HSEsol gives Pb$_2$BaF$_6$ (P-6, #174) a formation energy of -2.90 eV per atom. r²SCAN+D4 gives hexagonal Ge2Sb2Te5 (P-3m1) a formation energy of -0.08 eV per atom. When it is measured, the formation enthalpy is -96.16 kJ/mol (layered tetradymite-like, 298 K, silver-saturated, extrapolated from 455-505 K, EMF of galvanic cells). DFT (PBE) predicts that Rb4ZnCrSe4 (Cmme) has a formation energy of -0.90 eV per atom. r2SCAN meta-GGA gives CuCsF$_3$ (Cmcm, #63) a formation energy of -2.29 eV per atom.